{"compound": "Al2Ba2Ga2SSe7", "space_group": "Cm", "method": "HSE", "remark": "doubtful: it includes the strain energy of another functional's geometry", "energy of mixing from BaGaAlS4 and BaGaAlSe4 in the P4/nbm structure [meV/atom]": 2.273}